| crystal | symmetry | functional | remark | result |
|---|---|---|---|---|
| rhombohedral Ge1 Si5 Sn2 | R3m | HISS | - | average electron effective mass 0.27 m_e |
| orthorhombic Cs1 Hg2 In1 Se4 | I222 | AM05 | - | enthalpy of formation -0.57 eV per atom |
| ScAgO2 | P63/mmc | r²SCAN | - | calculated min. direct gap 3.101 eV |
| Li4AgCl5 | R3m | PBEsol | without LO-TO splitting | highest Γ-point phonon frequency 418 cm^-1 |